First-principles data

crystal, symmetry, system, functional, outward displacement of the outermost As atoms relative to the slab centre [angstrom]
SrAs₃, "C2/m, No. 12", "(110) facet, outermost layer As, subsurface Sr", r2SCAN+rVV10, -0.09